First-principles data

When Mg₄IrZn (space group I4/mcm) is calculated with r2SCAN, the ε″ (interband, 0.5 eV) is 29, the ε″ (interband, 0.75 eV) is 34, the ε″ (interband, 1 eV) is 29, the ε″ (interband, 1.25 eV) is 24, the ε″ (interband, 1.5 eV) is 18 and the ε″ (interband, 2 eV) is 13.

When La₃ScAl₈ (space group P3m1) is calculated with r2SCAN, the ε″ (interband, 3 eV) is 16 and the ε″ (interband, 5 eV) is 8.2.

We ran r2SCAN on Sc₆PSe₂S₃ (space group C2/m) and found that its ε″ (interband, 0.5 eV) is 111, its ε″ (interband, 0.75 eV) is 38, its ε″ (interband, 1 eV) is 14, its ε″ (interband, 1.25 eV) is 8.1, its ε″ (interband, 1.5 eV) is 5.0 and its ε″ (interband, 2 eV) is 3.2.

When TlV₂O₆ (space group C2/m) is calculated with r2SCAN, the ε″ (interband, 0.5 eV) is 0.00, the ε″ (interband, 0.75 eV) is 0.00, the ε″ (interband, 1 eV) is 0.21, the ε″ (interband, 1.25 eV) is 5.6, the ε″ (interband, 1.5 eV) is 8.3 and the ε″ (interband, 2 eV) is 0.70.

When DyPtSi (space group Pnma) is calculated with r2SCAN, the ε″ (interband, 3 eV) is 11 and the ε″ (interband, 5 eV) is 9.2.

We ran r2SCAN on Pt2SbAs (space group P3m1) and found that its ε″ (interband, 0.5 eV) is 47, its ε″ (interband, 0.75 eV) is 41, its ε″ (interband, 1 eV) is 23, its ε″ (interband, 1.25 eV) is 20, its ε″ (interband, 1.5 eV) is 19 and its ε″ (interband, 2 eV) is 24.

We ran r2SCAN on SrCu2Ga5 (space group Immm) and found that its ε″ (interband, 0.5 eV) is 50, its ε″ (interband, 0.75 eV) is 47, its ε″ (interband, 1 eV) is 42, its ε″ (interband, 1.25 eV) is 36, its ε″ (interband, 1.5 eV) is 40 and its ε″ (interband, 2 eV) is 33.

When HfCu₅Au₆ (space group Immm) is calculated with r2SCAN, the ε″ (interband, 0.5 eV) is 101, the ε″ (interband, 0.75 eV) is 61, the ε″ (interband, 1 eV) is 39, the ε″ (interband, 1.25 eV) is 25, the ε″ (interband, 1.5 eV) is 22 and the ε″ (interband, 2 eV) is 19.

When Y₂Rh₃PtSi₄ (space group P4̄m2) is calculated with r2SCAN, the ε″ (interband, 0.5 eV) is 73, the ε″ (interband, 0.75 eV) is 59, the ε″ (interband, 1 eV) is 38, the ε″ (interband, 1.25 eV) is 24, the ε″ (interband, 1.5 eV) is 17 and the ε″ (interband, 2 eV) is 13.

When La₂Rh₄BiAs₃ (space group P4̄m2) is calculated with r2SCAN, the ε″ (interband, 3 eV) is 13 and the ε″ (interband, 5 eV) is 9.1.

When YScP₂ (space group R3̄m) is calculated with r2SCAN, the ε″ (interband, 0.5 eV) is 1.3, the ε″ (interband, 0.75 eV) is 0.34, the ε″ (interband, 1 eV) is 5.4, the ε″ (interband, 1.25 eV) is 13, the ε″ (interband, 1.5 eV) is 14 and the ε″ (interband, 2 eV) is 11.

We ran r²SCAN+rVV10 on Ba₂SbAs₂ (space group P4/mbm) and found that its ε″ (interband, 3 eV) is 8.4 and its ε″ (interband, 5 eV) is 6.3.

When Rh₃CuAl₄ (space group Pmmm) is calculated with r2SCAN, the ε″ (interband, 3 eV) is 7.3 and the ε″ (interband, 5 eV) is 6.7.

We ran r²SCAN+rVV10 on La₃SnTe₂ (space group Immm) and found that its ε″ (interband, 0.5 eV) is 4.2, its ε″ (interband, 0.75 eV) is 1.4, its ε″ (interband, 1 eV) is 4.4, its ε″ (interband, 1.25 eV) is 7.6, its ε″ (interband, 1.5 eV) is 8.9 and its ε″ (interband, 2 eV) is 9.5.

When Ta4SnB3 (space group P63/mmc) is calculated with r2SCAN, the ε″ (interband, 0.5 eV) is 35, the ε″ (interband, 0.75 eV) is 36, the ε″ (interband, 1 eV) is 32, the ε″ (interband, 1.25 eV) is 30, the ε″ (interband, 1.5 eV) is 26 and the ε″ (interband, 2 eV) is 17.

When MgCrZn₄ (space group F4̄3m) is calculated with r2SCAN, the ε″ (interband, 3 eV) is 17 and the ε″ (interband, 5 eV) is 6.6.

When FeBON (space group P4/nmm) is calculated with r2SCAN, the ε″ (interband, 0.5 eV) is 8.7, the ε″ (interband, 0.75 eV) is 8.0, the ε″ (interband, 1 eV) is 9.2, the ε″ (interband, 1.25 eV) is 11, the ε″ (interband, 1.5 eV) is 16 and the ε″ (interband, 2 eV) is 6.4.

We ran r2SCAN on Ti₂PdIn (space group P4/mmm) and found that its ε″ (interband, 0.5 eV) is 75, its ε″ (interband, 0.75 eV) is 41, its ε″ (interband, 1 eV) is 26, its ε″ (interband, 1.25 eV) is 19, its ε″ (interband, 1.5 eV) is 20 and its ε″ (interband, 2 eV) is 15.

When VCr₂Ir₃ (space group Cmmm) is calculated with r2SCAN, the ε″ (interband, 0.5 eV) is 50, the ε″ (interband, 0.75 eV) is 51, the ε″ (interband, 1 eV) is 46, the ε″ (interband, 1.25 eV) is 41, the ε″ (interband, 1.5 eV) is 41 and the ε″ (interband, 2 eV) is 43.

We ran r2SCAN on SrAu5In (space group I-4m2) and found that its ε″ (interband, 0.5 eV) is 60, its ε″ (interband, 0.75 eV) is 56, its ε″ (interband, 1 eV) is 45, its ε″ (interband, 1.25 eV) is 30, its ε″ (interband, 1.5 eV) is 26 and its ε″ (interband, 2 eV) is 22.

We ran r2SCAN on Y₂CuN (space group Cmcm) and found that its ε″ (interband, 0.5 eV) is 21, its ε″ (interband, 0.75 eV) is 23, its ε″ (interband, 1 eV) is 21, its ε″ (interband, 1.25 eV) is 17, its ε″ (interband, 1.5 eV) is 14 and its ε″ (interband, 2 eV) is 8.8.

We ran r2SCAN on Ra₂SrRuO₆ (space group Fm3̄m) and found that its ε″ (interband, 0.5 eV) is 0.56, its ε″ (interband, 0.75 eV) is 0.06, its ε″ (interband, 1 eV) is 1.2, its ε″ (interband, 1.25 eV) is 5.6, its ε″ (interband, 1.5 eV) is 2.4 and its ε″ (interband, 2 eV) is 3.2.

When Ti₅Al₂C₃ MAX phase is calculated with r2SCAN, the ε″ (interband, 3 eV) is 16 and the ε″ (interband, 5 eV) is 11.

When Nb4VMo (space group P-3m1) is calculated with r2SCAN, the ε″ (interband, 3 eV) is 19 and the ε″ (interband, 5 eV) is 17.